- V4MnMo3 (P4/mmm), P4/mmm ordering, 33% unlike pairs: optB88-vdW D(E) averaged from about 0.4 eV below to about 0.4 eV above E_F 0.713 states/eV per atom